{"compound": "gaseous Zr(C5Me5)(C7H15N2)(Me)2 (C7H15N2 has SMILES CCN=C[N-]C(C)(C)C)", "system": "from the crystal with space group P21/c, 4 formula units per primitive cell, an ordered model of a disordered crystal", "method": "rev-vdW-DF2", "dipole moment [D]": 2.46, "mean Zr-N bond length [Å]": 2.299, "mean Zr-C bond length [Å]": 2.459}
{"compound": "gaseous YCl3(py)", "system": "py: pyridine", "method": "PBE0-D3(BJ)", "dipole moment [D]": 8.37, "HOMO energy [eV]": -8.35, "calculated HOMO-LUMO gap [eV]": 5.75, "zero-point energy [kJ/mol]": 247.0, "standard entropy at 298 K [J/(mol K)]": 474, "harmonic wavenumber of the strongest infrared band [cm-1]": 360}